Within r2SCAN, Te_{i}^0 in Cd7ZnSe5Te3 (Pm, no. 6) (32-atom host supercell, chemical potentials taken from the elemental phases) is found to have a formation energy of 2.02 eV.
In_{Sr}^0 in SrCuInS3 (Cmcm, no. 63) (36-atom host supercell, chemical potentials taken from the elemental phases) was studied in MS0 (remark: doubtful: it includes the strain energy of another functional's geometry), where its formation energy equals 4.40 eV.
Within PBEsol, a neutral Hf-on-Ti antisite (site 1 of 3) in HfTi3Pd2 (P4mm) (24-atom cell, from the pure elements) is found to have a formation energy of 0.06 eV.
Ag_{Rh} (site 1 of 5) in FeIr3Rh12 (P4/mmm, no. 123) (8.33% Ag-doped) was studied in r2SCAN, where its density of states within about 0.4 eV of the Fermi level equals 1.141 states/eV per atom, its spin polarisation near the Fermi level equals -0.60 %, its net spin moment of the cell equals 4.412 μB and its largest spin moment on one atom equals 3.433 μB.